CuPd2Sc (space group P4/mmm); r2SCAN; phonon-limited resistivity at 300 K 17 μΩ cm